DFT results

* Tb5Au2Bi (I4/mcm): r2SCAN Vzz at the Au nucleus -16.0 ×10²¹ V/m², EFG asymmetry parameter η at the Au site 0.70, abs(CQ) for Au 212 MHz, frequency of the uppermost Au NQR line 114 MHz
* Ca2Pd3AuGa4 (P-4m2): r2SCAN Vzz at the Au nucleus 11.4 ×10²¹ V/m², EFG asymmetry parameter η at the Au site 0.00
* Ti2TaPt (P42/mmc): r2SCAN Vzz at the Pt nucleus -7.50 ×10²¹ V/m², EFG asymmetry parameter η at the Pt site 0.85
* double perovskite Sr2YbIrO6: r2SCAN Vzz at the Ir nucleus 11.6 ×10²¹ V/m², EFG asymmetry parameter η at the Ir site 0.50
* Zr2RhPt (Amm2): r2SCAN Vzz at the Pt nucleus 24.2 ×10²¹ V/m², EFG asymmetry parameter η at the Pt site 0.00
* BaPtCuAl (R3m): r2SCAN Vzz at the Pt nucleus 27.7 ×10²¹ V/m², EFG asymmetry parameter η at the Pt site 0.00
* AcPtAl2Ge (I4mm): r2SCAN Vzz at the Pt nucleus -1.40 ×10²¹ V/m², EFG asymmetry parameter η at the Pt site 0.00
* Mn2PdAu (Pmmm): r2SCAN Vzz at the Au nucleus -8.14 ×10²¹ V/m², EFG asymmetry parameter η at the Au site 0.79, abs(CQ) for Au 108 MHz, frequency of the uppermost Au NQR line 59.2 MHz
* Mg4NiAu2 (R-3m): r2SCAN Vzz at the Au nucleus -2.69 ×10²¹ V/m², EFG asymmetry parameter η at the Au site 0.00
* Rb6AuH2Cl3 (C2/m): r²SCAN+rVV10 Vzz at the Au nucleus 2.28 ×10²¹ V/m², EFG asymmetry parameter η at the Au site 0.06, abs(CQ) for Au 30.2 MHz, frequency of the uppermost Au NQR line 15.1 MHz
* CeIr2 (Fd-3m): r2SCAN Vzz at the Ir nucleus -24.0 ×10²¹ V/m², EFG asymmetry parameter η at the Ir site 0.00, abs(CQ) for Ir 473 MHz, frequency of the uppermost Ir NQR line 237 MHz
* La2IrGe3 (Pmm2): r2SCAN Vzz at the Ir nucleus 34.2 ×10²¹ V/m², EFG asymmetry parameter η at the Ir site 0.26, abs(CQ) for Ir 674 MHz, frequency of the uppermost Ir NQR line 341 MHz
* ZrIr2Si2 (I4/mmm): r2SCAN Vzz at the Ir nucleus 5.80 ×10²¹ V/m², EFG asymmetry parameter η at the Ir site 0.00
* Ag4AuIn (C2/m): r2SCAN Vzz at the Au nucleus 4.29 ×10²¹ V/m², EFG asymmetry parameter η at the Au site 0.38, abs(CQ) for Au 56.8 MHz, frequency of the uppermost Au NQR line 29.1 MHz
* TiNiPdPt (I-4m2): r2SCAN Vzz at the Pt nucleus -30.0 ×10²¹ V/m², EFG asymmetry parameter η at the Pt site 0.00
* SrAu4Sn6 (I-42m): r2SCAN Vzz at the Au nucleus -8.94 ×10²¹ V/m², EFG asymmetry parameter η at the Au site 0.14